Computed values

LiSr$_3$CaGaAs$_4$ (Cm, No. 8) was studied in DFT-PBE, where its mean nearest-neighbour (NN) separation for calcium equals 2.873 Å and its mean nearest-neighbour (NN) separation for strontium equals 3.073 Å.